First-principles data

Calculations on the (10-11) surface of TbH3 (P-3c1) (ending in 2 H over H and Tb) with DFT (r2SCAN) yield a tensile surface stress averaged over directions of 0.7 N/m.
Calculations on ErMg$_{2}$(0001) (P6$_{3}$/mmc, hexagonal) (terminated by a half layer of Mg, with Er beneath) with DFT (r2SCAN) yield a tensile surface stress averaged over directions of 1.2 N/m.
Calculations on the (0001) surface of Ca2NiAl3 (P63/mmc) (ending in half a plane of Ni over Ca) with DFT (r2SCAN) yield a tensile surface stress averaged over directions of 0.9 N/m.
Calculations on Ca$_{5}$Pd$_{2}$Au(101) (I4/mcm, tetragonal) (terminated by a half layer of Ca, with Ca and Pd beneath) with DFT (r2SCAN) yield a tensile surface stress averaged over directions of 0.8 N/m.
Calculations on YNiAl$_{4}$(010) (Cmcm, orthorhombic) (terminated by a half layer of Al, with Al beneath) with DFT (r2SCAN) yield a tensile surface stress averaged over directions of 0.4 N/m.
Calculations on Pt$_{5}$InP(100) (P4/mmm, tetragonal) (terminated by a half layer of Pt$_{2}$In, with Pt$_{3}$P beneath) with DFT (r2SCAN) yield a tensile surface stress averaged over directions of 1.4 N/m.
With DFT (r2SCAN), we obtain for the (100) surface of TbCo2In (No. 51) (terminated by half a plane of Co, with TbCoIn beneath) a tensile surface stress averaged over directions of 2.1 N/m.
With DFT (r2SCAN), we obtain for the (0001) surface of YAuSi (P63/mmc) (ending in half a plane of Y over AuSi) a tensile surface stress averaged over directions of -0.9 N/m.
Calculations on Ba$_{3}$Sc$_{2}$O$_{7}$(103) (I4/mmm, tetragonal) (terminated by a half layer of Ba, with O beneath) with DFT (r2SCAN) yield a tensile surface stress averaged over directions of 0.6 N/m.
Calculations on La$_{3}$MoN$_{5}$(101) (I4/mcm, tetragonal) (terminated by a half layer of N, with La beneath) with DFT (r2SCAN) yield a tensile surface stress averaged over directions of 0.2 N/m.
Calculations on Y$_{2}$BiO$_{2}$(001) (I4/mmm, tetragonal) (terminated by a half layer of Bi, with Y beneath) with DFT (r2SCAN) yield a tensile surface stress averaged over directions of -0.1 N/m.
With DFT (r2SCAN), we obtain for Lu$_{3}$Cu$_{4}$Si$_{4}$(100) (Immm, orthorhombic) (Lu$_{3}$Cu$_{4}$Si$_{4}$-terminated, with Lu$_{3}$Cu$_{4}$Si$_{4}$ beneath) a tensile surface stress averaged over directions of 1.6 N/m.
With DFT (r2SCAN), we obtain for the (100) surface of DyCu4Ag (No. 216) (terminated by half a plane of Ag, with 2 Cu beneath) a tensile surface stress averaged over directions of 0.8 N/m.
Calculations on Pt$_{2}$B(010) (Pnnm, orthorhombic) (Pt-terminated, with B beneath) with DFT (r2SCAN) yield a tensile surface stress averaged over directions of 2.1 N/m.
Calculations on AuAsO$_{4}$(11-1) (C2/c, monoclinic) (terminated by O (out of AsO$_{2}$), with AsO (out of AsO$_{2}$) and O beneath) with DFT (r2SCAN) yield a tensile surface stress averaged over directions of -0.3 N/m.
With DFT (r2SCAN), we obtain for RuPdAl$_{2}$(100) (P4/mmm, tetragonal) (terminated by a half layer of RuPd, with 2 Al beneath) a tensile surface stress averaged over directions of 1.5 N/m.